Simulation summary

CdHgS2 [Cm]
functional: Stillinger-Weber (force field)
configurational energy (Pna21 ordering taken as zero): 0.050 meV atom⁻¹